| formula | symmetry | system | method | calculated band gap [eV] |
|---|---|---|---|---|
| Ni2Te3 | R-3m | 4.5 GPa | rev-vdW-DF2 | 0.00 |
| CeZnCd | P63/mmc | on the lattice of CeZnIn | DFT-HSE06 | 0.00 |
| Ag2PbSiO4 | I-4 | - | GW (G₀W₀@PBEsol) | 2.19 |
| C8H26Ga2N4 | P-1 | - | MVS | 4.02 |
| Sn2Zn2TeSSe2 | P3m1 | - | DFT-HSE06 | 0.38 |
| YSc3AlN5 | Imm2 | - | GW (G₀W₀@HSE06) | 1.35 |
| Hf2Zr3N4 | P-3m1 | 12 GPa | TM | 0.00 |
| Pb3Se4 | Pbam | - | DFT-HSE06 | 0.00 |
| C31H19N3 | Cc | ε_biax = -1.5% in the (001) plane, all other strains zero | CAM-B3LYP | 5.95 |
| beta-KrF2 | - | 3 GPa | DFT (LDA) | 2.72 |
| Pd3Se4 | Fd-3m | - | DFT-PBEsol | 0.00 |
| Y6O6TeS2 | P-31m | at the lattice parameters of Sm6O6TeS2 | DFT-HSE06 | 2.92 |